Calculated properties

Within r2SCAN + T-matrix and Boltzmann transport, silver replacing silicon (AgSi) in 4H-SiC (No. 186) (4H, Si(h) site, neutral charge state, 3 unpaired electrons, defect concentration 1×10²⁰ cm⁻³) (remark: this method missed its lab check; leaves out scattering by the defect's spin or reorientation) is found to have a mean phonon-defect scattering rate (2 THz) of 1.5 ns⁻¹, a mean phonon-defect scattering rate (3 THz) of 34 ns⁻¹, a mean phonon-defect scattering rate (4 THz) of 650 ns⁻¹, a mean phonon-defect scattering rate (6 THz) of 54 ns⁻¹, a mean phonon-defect scattering rate (8 THz) of 72 ns⁻¹ and a mean phonon-defect scattering rate (12 THz) of 100 ns⁻¹.